DFT results

Formula	System	Theory	Remark	Result
near-interfacial nitrogen vacancy in the Al₂O₃/GaN(0001) system	0.9 Å into the GaN from interface 2, the N face, (000-1), of GaN against Al2O3, total charge +2, reaction: H in the N vacancy → the vacancy + H on a nearby anion	HSE06 + transition-state theory with a kT/h prefactor	one path at one site in one model; not checked against measurements	log₁₀ of the forward reaction rate (s⁻¹) including zero-point energy at 125 °C -12.1; log₁₀ of the forward reaction rate (s⁻¹) including zero-point energy at 400 °C -1.6
Si dangling bond (backed by one Ge, one O and one Si) near the interface of HfO₂/SiO₂ on Si₀.₇₅Ge₀.₂₅(001) strained to Si	0.6 Å into the Si0.75Ge0.25 from interface 1, the upper (001) face of Si0.75Ge0.25 against SiO2, total charge 0, reaction: Si-H → H in one of that atom's back bonds	HISS + transition-state theory with a kT/h prefactor	one path at one site in one model; the same calculation in HSE06 missed its lab check	log₁₀ of the forward reaction rate (s⁻¹) including zero-point energy at 125 °C -17.3; log₁₀ of the forward reaction rate (s⁻¹) including zero-point energy at 400 °C -4.7
regular O atom near the interface of Al2O3 on cation-terminated In0.5Ga0.5As(001)	0.6 Å into the amorphous Al2O3 from interface 2, the lower cation-terminated (001) face of In0.5Ga0.5As against Al2O3, total charge +1, reaction: H in a bond of the channel → H on the interface's O	HISS + transition-state theory with a kT/h prefactor	one path at one site in one model; the bonds that change differ from those named; not checked against measurements	log₁₀ of the forward reaction rate (s⁻¹) including zero-point energy at 125 °C 3.0; log₁₀ of the forward reaction rate (s⁻¹) including zero-point energy at 400 °C 7.3; log10(k_rev/s⁻¹) with zero-point energy correction at 125 °C -2.7; log10(k_rev/s⁻¹) with zero-point energy correction at 400 °C 3.9
O vacancy in the vicinity of the a-InGaZnO₄/a-HfO₂ interface	6.7 Å into the amorphous InGaZnO4 from interface 2, total charge +1, reaction: H in the O vacancy → the vacancy + H on a nearby anion	r2SCAN + transition-state theory with a kT/h prefactor	one path at one site in one model; not checked against measurements	log₁₀ of the forward reaction rate (s⁻¹) including zero-point energy at 125 °C -5.0; log₁₀ of the forward reaction rate (s⁻¹) including zero-point energy at 400 °C 2.6; log10(k_rev/s⁻¹) with zero-point energy correction at 125 °C 4.6; log10(k_rev/s⁻¹) with zero-point energy correction at 400 °C 8.2